Within r²SCAN+rVV10, HfGe2(021) (Cmcm) on top of TaN(100) (Fm-3m) is found to have a work of interfacial separation of 1.73 J/m², a shortest distance across the interface of 2.13 Å and a contact potential difference (CPD) of 1.65 eV.
BAs(110) (F-43m) on top of LiF(100) (Fm-3m) was studied in r²SCAN+rVV10, where its work of interfacial separation equals 0.239 J/m², its shortest distance across the interface equals 3.00 Å and its interface dipole barrier equals 0.366 eV.
Pd(111) (Fm-3m) on top of Zn2PN3(100) (Cmc21) was studied in r²SCAN+rVV10 (remark: this method failed a lab check: work of separation), where its work of interfacial separation equals 2.07 J/m².
P63/mmc Co(10-11) on Pnma ScAlO3(110) was studied in r²SCAN+rVV10 (remark: this method failed a lab check: work of separation), where its work of interfacial separation equals 1.56 J/m².